Within r²SCAN, Rb3RuO5 [P3121] is found to have a mean Bader charge on rubidium atoms of 0.87 e, a mean Bader charge on ruthenium atoms of 2.29 e and a mean Bader charge on oxygen atoms of -0.98 e. Within r²SCAN, tetragonal Sn3ZnNi12 [P4/mmm, no. 123] is found to have an electric field gradient (EFG) Vzz at zinc nuclei of 0.93 ×10²¹ V/m², a η of the EFG at Zn of 0.00, a modulus of the zinc nuclear quadrupole coupling e²Qq/h of 2.74 MHz and a frequency of the uppermost Zn NQR line of 0.823 MHz.